pre-reaction complex of the gas-phase ligand exchange TaH2F3 + SiH4 → TaH3F2 + SiH3F, singlet spin state by ωB97X-D3(BJ) => interatomic distance R(Ta-F) for the bond cleaved during the reaction 1.88 Å, bond order (Mayer) of the Ta–F bond broken on going from reactants to products 1.06, interatomic distance R(Si-H) for the bond cleaved during the reaction 1.54 Å, bond order (Mayer) of the Si–H bond broken on going from reactants to products 0.65, Ta–H distance (bond formed in the reaction) 2.02 Å, Mayer bond order for the tantalum–hydrogen bond established in the course of the reaction 0.27
cubic copper (Cu) (No. 225), pair of substitutional Ta and F atoms on the Cu sublattice, supercell, N_sites = 108 by r2SCAN meta-GGA => Ta–F distance in the lowest-energy configuration found 2.01 Å
the gas-phase protolysis TaBr2F3 + HF → TaBrF4 + HBr by ωB97X-D3(BJ) => new Ta–F bond length in the first product 1.85 Å, Mayer bond order between the newly bonded Ta and F atoms in the first product 1.08, partial atomic charge (Hirshfeld) on Ta in product 1 0.90 e, d(H–Br) of the new bond in the second product 1.42 Å, BO_Mayer(H–Br) of the new bond in product 2 0.99